Calculated properties

At the r²SCAN+rVV10 level, the reaction O-H* + HfCl4 → O-HfCl3* + HCl at a full inhibitor layer of acetic acid (bound by AcOH + OH* → C2H3O2* + H2O; 3.4 per nm²) on a-SiO2 with a surface OH coverage of 4.1 per nm² (supercell area of 1.45 nm²) (remark: one patch of a glass that a learned potential made; the slab has a lower form) shows a reacting H-Cl distance at the transition state of 1.38 Å, a reacting Hf-O distance at the transition state of 2.15 Å, a reacting O-H distance at the transition state of 1.53 Å and a reacting Hf-Cl distance at the transition state of 2.72 Å.
According to HSE06-D3(BJ)//r²SCAN+rVV10, ethanol adsorbed on AlN(0001) slab in which three of every four top aluminum atoms carry NH2 and the fourth carries NH3 (supercell area of 1.00 nm²) (remark: not checked against measurements; the polar slab has an unscreened field) has a molecular adsorption energy (negative if bound) of -0.45 eV.
According to r²SCAN on r²SCAN+rVV10 geometries, one Kr atom in organosilicate glass (SiCOH) with two methyl groups to three Si (modelled as Si27C18O45H54) (at one cell's bottleneck, centred 2.53 Å from the nearest atom of the undisturbed glass, closest contact Kr to H 2.77 Å) (remark: not checked against measurements; the glass is a bond-switching model) has an activation energy for permeation, from the gas phase to the top of the easiest path through the glass of 0.44 eV and a migration barrier from the lowest-energy site to the highest saddle point on the most favorable path through the glass of 0.48 eV.
According to r²SCAN with HSE06 band edges, B in an interstitial position (B_i) in zincblende cadmium sulfide (under the most favourable growth conditions for the dopant, Δμ_B = -0.1 eV relative to the elemental phase) (remark: a lower state may be missing; an unsure finite-size correction; not checked against measurements) has a formation energy at the VBM for charge state +3 of -1.12 eV and an energy of defect formation with the Fermi level at the gap centre of 2.04 eV.
At the r²SCAN+rVV10 level, wurtzite GaN with Sr on 8.33% of the cation sites and Zr on 8.33% of the cation sites (stress-free, one quasi-random Ga40Sr4Zr4N48 cell) shows a Ga effective coordination number of 3.9, a mean bond distance of Ga to its bonded neighbours of 1.957 Å, a Sr effective coordination number of 4.0, a mean bond distance of Sr to its bonded neighbours of 2.396 Å, a Zr effective coordination number of 4.1 and a mean bond distance of Zr to its bonded neighbours of 2.082 Å.
According to r2SCAN meta-GGA, amorphous indium gallium zinc oxide (In:Ga:Zn = 1:2:1 in atomic ratio) with interstitial hydrogen (q = -1, H–Ga = 1.67 Å, H–Zn = 1.74 Å, nearest O at 2.39 Å from H) (remark: a learned potential made the glass; this method's wavenumbers just missed their lab check) has a highest-frequency H vibrational mode (harmonic) of 1600 1/cm and a Bader charge on H of -0.47 e.
According to r²SCAN with semicore states, an O atom (bonded to 1 In and 3 Zn at 1.99 to 2.11 Å) in amorphous In-Zn-O with In:Zn = 1:2 (defect-free, melt-quenched sample 1) (remark: such values missed their lab check; a learned potential made the glass) has a ¹⁷O quadrupolar coupling constant C_Q of 2.78 MHz.
At the r²SCAN on HSE06 geometries level, the O self-interstitial (O_i) in sapphire (alumina) (charge +2, spin 1, about C1 symmetry, nucleus: O with 4 Al at 1.83 to 2.04 Å, 4.7 Å from the atom with the most spin) (remark: a lower, rearranged state exists; the ground state is unsure; in a test radical the isotropic part was over 25% off the all-electron value) shows an isotropic ¹⁷O hyperfine constant A_iso of -3.59 MHz and an axial component of the ¹⁷O hyperfine tensor, (A∥ − A_iso)/2 of -4.12 MHz.
According to rev-vdW-DF2//r²SCAN+rVV10, the reaction Zr* + F* + Hacac(g) → Zr(acac)* + HF(g) at a top Zr atom (originally bonded to 6 F) on ZrF4 (β polymorph), (-111) surface (cell area 1.80 nm²) (remark: not checked against measurements) has a ligand-uptake reaction energy of -0.25 eV.
At the ωB97M-V/SMD//B3LYP-D4 level, the aqueous cleavage of the Si-N bond of Si(SiH3)(NH2)2-NHSiH3 (a cluster model of silicon-rich nitride) by water (helped by H3PO4) (3 extra explicit H2O, [etchant] = 1 M, associative pathway) (remark: this method missed its lab check; in ωB97M-V/SMD it lies below a neighboring minimum, so is no barrier from that side) shows a ΔG(isolated reactants → H-transfer TS4) at 25 °C of -23.1 kJ mol⁻¹.
At the RPBE level, a single Ag adatom on one layer of pseudomorphic Ag on Ru(0001) (remark: not checked against measurements; the added element's arrangement is assumed) shows a minimum activation energy for surface diffusion by hopping of 0.024 eV.
At the RPBE//r²SCAN+rVV10 level, the reaction Si-H* + SiPh(OMe)3 → Si-SiPh(OMe)2* + MeOH (ligand exchange on a hydrogen-ended surface) on Si(100)-(2×1)-H with singly H-terminated dimer atoms (surface supercell of 1.18 nm²) (remark: not checked against measurements) shows an adsorption energy before reaction (negative if bound) of 0.39 eV, a net reaction energy including product desorption, from separated reactants to separated products of 1.16 eV, an energy of the adsorbed products relative to the separated reactants, before desorption of 1.29 eV and a ΔE_des of the gaseous product of -0.12 eV.
At the r²SCAN-D4//PBE0-D3(BJ) level, the gas-phase reaction Si(tBu)(OMe)3 → Si(OMe)3 + tBu shows a reaction enthalpy for bond cleavage at 298 K of 321.0 kJ mol⁻¹.
At the transition-state theory with Eckart tunneling on ωB97M-V//ωB97X-D3(BJ) level, the gas-phase ligand-exchange reaction MoF5 + BH3 → MoHF4 + BH2F (remark: not checked against measurements; in ωB97M-V at 300 °C it's limited by collisions, so only an upper bound; overstated, as the saddle lies below the reactants) shows a log10 of the reaction efficiency k/k_coll at 100 °C in the high-pressure limit of 0.0, a log10 of the reaction efficiency k/k_coll at 200 °C in the high-pressure limit of 0.0, a log10 of the reaction efficiency k/k_coll at 300 °C in the high-pressure limit of 0.0 and a log10 of the reaction efficiency k/k_coll at 400 °C in the high-pressure limit of 0.0.
According to ωB97M-V//ωB97X-D3(BJ), the post-reaction complex of the ligand exchange Ga(CH3)3 + AlH3 → GaH(CH3)2 + AlH2(CH3) in the gas phase (singlet state) (remark: not checked against measurements) has a ΔH_298 with respect to the isolated reactants of -131.9 kJ mol⁻¹.
At the r²SCAN+rVV10//rev-vdW-DF2 level, the reaction Si(CH3)2(N(CH3)2)* → N(CH3)2* + Si(CH3)2* on Mo(110) (remark: not checked against measurements) shows a surface reaction energy ΔE, each adsorbate in its own cell of -0.06 eV.
According to r²SCAN+rVV10, the reaction Si-F + H2O → Si-OH + HF of one molecule with one Si-F bond in fluorosilicate glass (SiOF) with 7% F (modelled as Si36F8O68) (at one 1.58 Å bond picked for a low transition state, with the attacked Si bonded to 1 F and 3 O, and the leaving F to 1 Si, at the transition state) (remark: the glass is a bond-switching model) has a QTAIM charge of the attacked Si center of 3.26 e, a Bader effective charge of the departing F atom of -0.81 e, a Bader charge on the O atom of the molecule of -1.42 e and a QTAIM charge of the transferred H atom of 0.69 e.
At the HSE06 ΔSCF on r²SCAN+rVV10 geometries level, an N atom (in H4HfN2; bonded to 2 H and Hf; one of 2 alike) of the adsorbed product of the step N-H* + N-Hf(NH2)3* → (N)2Hf(NH2)2* + NH3 (earlier: HfCl4 binds at N-H and loses Cl as HCl, then NH3 replaces the grafted group's Cl with NH2, releasing HCl (three times)) on β-Si3N4(0001) with 6.0 NH2 and 6.0 NH per nm² (coverage 0.67 per nm²) (remark: its lab check passed, but had no case like this; the product may have lower forms) shows a BE(N 1s) relative to E_vac of the surface prior to adsorption (single-line experimental calibration) of 401.39 eV and a ΔBE(N 1s) vs. the substrate peak of 0.95 eV.
At the DFT (PBEsol) level, calcium-doped cubic rocksalt AlN (18.8% of cation sites) with a compensating nitrogen deficiency of 6.25% of the N sites (0 GPa, Al39Ca9N45 quasirandom supercell, single configuration) (remark: the same calculation in r2SCAN+rVV10 missed its lab check) shows a ΔE vs. wurtzite (B4) of 192.9 meV per formula unit.
At the rev-vdW-DF2 level, the decomposition of surface-bound CH3NH to surface-bound CH3N and hydrogen adatom on W(110) (remark: not checked against measurements) shows a surface reaction energy ΔE, each adsorbate in its own cell of -1.10 eV.
At the HSE06 hybrid DFT level, C substituting for O (C_O) in baddeleyite-type hafnium oxide (oxygen site having 4 hafnium neighbours, mean distance 2.20 Å, excess of spin-up over spin-down worth 0 μB at charge 0 and 1 μB at charge -1) (remark: one charge is never the lowest (negative U); a lower electronic state was found; such energies were too low in their lab check) shows an optical ionization energy (vertical) for electron detrapping from charge -1 of 4.82 eV.
At the ωB97M-V/SMD//B3LYP-D4 level, the aqueous cleavage of the Si-Si bond of Si(SiH3)2(OH)-SiH3 (a cluster model of silicon) by HF2⁻ (1 further explicit water, etchant at 1 mol/L, associative path) (remark: this method missed its lab check; rough, as its top isn't a saddle; with so few waters the separated reactants lie too high, so the etchant seems too reactive) shows a Δ‡G at 25 °C (greatest increase from the reactants or any preceding local minimum) of 73.9 kJ mol⁻¹, a log10 of the per-bond transition state theory rate in s⁻¹ at 25 °C in 1 M etchant of -0.2 and a log_10 of the second-order transition-state theory rate constant per bond in M⁻¹ s⁻¹ (25 °C, dilute limit) of -0.2.
According to DFT (PBEsol), perovskite-type SrHfO3 with 2 Nb on the Hf sublattice and 1 vacancy on the Sr sublattice per 8 formula units (lowest-energy configuration found, zero stress, space group P1, pseudocubic axes with a ≤ b ≤ c) (remark: not checked against measurements; the cell is polar, so this may be a frozen ferroelectric's response; includes local shifts around the defects) has an ionic dipole moment per unit volume from formal charges of 4.1 μC/cm².
According to r2SCAN meta-GGA, polar orthorhombic (Pca21) Hf0.5Zr0.5O2 ((011) film at +1% biaxial strain, one quasi-random Hf16Zr16O64 cell, single domain, axis 1 the long one and 3 along the polarization as counted from fluorite) (remark: not checked against measurements) has an elastic stiffness C44 of 90 GPa, an elastic stiffness C55 of 79 GPa and an elastic stiffness C66 of 122 GPa.